Simulation summary

When an aluminum–beryllium defect pair (Al_Ga–Be_i) in wurtzite gallium nitride [P6_3mc] (charge +2, Cs symmetry, local vibrational mode: the 10th highest of 10 found about its light atoms, in a phonon gap) is calculated with r²SCAN (remark: further local modes may be missing), the share of the mode's kinetic energy (on the defect's Al) is 0.36, the share of the mode's kinetic energy (on an N 1.68 Å from the defect's Be) is 0.04, the share of the mode's kinetic energy (on a Ga 2.60 Å from the defect's Be) is 0.04, the share of the mode's kinetic energy (on a nearby Ga) is 0.03, the share of the mode's kinetic energy (on a Ga 2.26 Å from the defect's Be) is 0.02 and the angle of the motion from the c axis (for the defect's Al) is 84 degrees.
When As on B's site next to interstitial H in cubic BAs [F-43m] (charge +1, C3v symmetry, local vibrational mode: the highest of 2, mainly a stretch of As-H) is calculated with r²SCAN (remark: the cell may be too small), the share of the mode's kinetic energy (on the defect's H) is 0.99 and the angle of the motion from a ⟨111⟩ direction (for the defect's H) is 0 degrees.
When a nitrogen–vacancy defect pair (N_Se–V_Se) in zinc-blende ZnSe [F-43m] (charge +1, Cs symmetry, local vibrational mode: the 4th highest of 4, mostly of atoms other than the defect's N) is calculated with r²SCAN (remark: the structure may be metastable in r2SCAN), the share of the mode's kinetic energy (on a Zn 1.91 Å from the defect's N) is 0.22, the share of the mode's kinetic energy (on a Zn 1.97 Å from the defect's N, the higher in share of 2 such) is 0.17, the share of the mode's kinetic energy (on a Zn 1.97 Å from the defect's N, the lower in share of 2 such) is 0.17 and the share of the mode's kinetic energy (on a Zn 1.99 Å from the defect's N) is 0.14.
When a silicon–silicon defect pair (Si_Al–Si_Al) in wurtzite aluminum nitride (charge 0, C1 but nearly Cs symmetry, local vibrational mode: the 2nd highest of 2, mostly of atoms other than the defect's Si and Si, in a phonon gap) is calculated with r²SCAN, the share of the mode's kinetic energy (on an N 1.80 Å from the defect's Si, the highest in share of 3 such) is 0.37, the share of the mode's kinetic energy (on an N 1.80 Å from the defect's Si, the 2nd highest in share of 3 such) is 0.09, the share of the mode's kinetic energy (on the defect's Si with the longer distance to its nearest N) is 0.05, the share of the mode's kinetic energy (on an N 1.80 Å from the defect's Si, the 3rd highest in share of 3 such) is 0.04 and the share of the mode's kinetic energy (on an N 1.79 Å from the defect's Si) is 0.03.